Calculated properties

Crystal & System & Theory & Remark & Result \\
\hline
TiSi$_2$ thermal ALD with sequential Ti[N(CH$_3$)$_2$]4 and Si$_3$H$_8$ pulses on Si-terminated C54-type TiSi$_2$(111) & doses: 10 Pa for 2 s then 100 Pa for 10 s, with 5 s purges & a mean-field microkinetic model on rev-vdW-DF2 (worse than guessing on published processes) & this model missed its lab check; growth from the precursor alone may be false; the model has no sink for the precursor's carbon, so any that stays limits growth; saturation is unsure, as dense layers rebuild the surface; no growth of TiSi2, with solid SiC favoured; that may be false, as this functional puts deposition too far uphill; the precursor alone deposits more if its residues can form a compound & net Si growth per cycle (400 °C) 0.0095 atoms/nm²; net Ti growth per cycle (400 °C) 0.00 atoms/nm² \\
Ti$_5$Si$_3$ thermal ALD with alternating Ti(CH$_3$)Cl$_3$ and Si$_2$H$_6$ pulses, Ti(CH$_3$)Cl$_3$ first, on Ti$_5$Si$_3$(0001) with mixed Si–Ti termination & doses: 10 Pa for 2 s then 100 Pa for 10 s, with 5 s purges & a mean-field microkinetic model on RPBE//rev-vdW-DF2 (worse than guessing on published processes) & this model missed its lab check; growth from the precursor alone may be false; the model has no sink for the precursor's carbon, so any that stays limits growth; saturation is unsure, as dense layers rebuild the surface; no growth of Ti5Si3, with solid SiC favoured; that may be false, as this functional puts deposition too far uphill; the precursor alone deposits more if its residues can form a compound & net Si growth per cycle (300 °C) 0.00 atoms/nm²; net Ti growth per cycle (300 °C) 0.00 atoms/nm² \\